{"compound": "3R-MoS2", "space_group": "R3m", "system": "In on Mo's site", "method": "DD-RSH-CAM", "distance from the In atom to its nearest neighbour, S (charge 0) [Å]": 2.56, "displacement of the In atom from the lattice site (charge 0) [Å]": 0.02, "distance from the In atom to its nearest neighbour, S (charge -1) [Å]": 2.54, "displacement of the In atom from the lattice site (charge -1) [Å]": 0.03, "distance from the In atom to its nearest neighbour, S (charge -2) [Å]": 2.54, "displacement of the In atom from the lattice site (charge -2) [Å]": 0.02}